{"compound": "ZrAuIn", "space_group": "No. 186", "method": "hybrid DFT (HSE06)", "theoretical band gap [eV]": 0.0}
{"compound": "K2AgF5", "space_group": "C2/c", "method": "DFT (r2SCAN)", "mean atomic volume [A^3/atom]": 18}
{"compound": "Ca3CoAl4O10", "space_group": "No. 29", "method": "r²SCAN+U", "mean atomic volume [A^3/atom]": 13}
{"compound": "Cs3Ge2Br9", "space_group": "No. 156", "method": "hybrid DFT (HSE06)", "theoretical direct band gap [eV]": 1.50, "theoretical electronic band gap E_g with SOC included [eV]": 1.17}